gas-phase reaction Ru(C2H5)Cp(CO)2 + Si(NH2)(OSiH3)3 → Ru(NHSi(OSiH3)3)Cp(CO)2 + C2H6, second reactant: a molecular model of an amino group on oxide; surface modeled: silicon oxynitride; PBE0-D3(BJ)//ωB97X-D3(BJ) (remark: not checked against measurements); enthalpy of the singlet transition state for step 1 of 3 relative to the separated reactants at 298 K: 195.2 kJ/mol
gas-phase oxygen atom transfer (OAT) reaction of RhH(PF3)3 with N2O forming RhH(O)(PF3)3 and N2; ωB97M-V//ωB97X-D3(BJ) (remark: this method missed its lab check on activation energies; a far lower saddle may exist); ΔHTS (T = 298 K, triplet, step 1/2, rel. to separated reactants): 186.2 kJ/mol
homogeneous gas-phase silylation step IrCl3 + SiH2Cl2 → Ir(SiHCl2)Cl2 + HCl; ωB97M-V//ωB97X-D3(BJ) (remark: not checked against measurements; strong spin-orbit coupling is left out); ΔHTS (T = 298 K, triplet, step 1/2, rel. to separated reactants): -80.5 kJ/mol
vapor-phase conversion of WO2(C2H5)Cl and Zn(C2H5)2 into WO2(C2H5)2 and Zn(C2H5)Cl by exchange of ligands; PBE0-D3(BJ)//ωB97X-D3(BJ) (remark: not checked against measurements; DFT didn't confirm the whole path; the saddle lies below the separated products; part of the path wasn't followed, so the barrier may be higher); enthalpy of the singlet transition state relative to the separated reactants at 298 K: -46.6 kJ/mol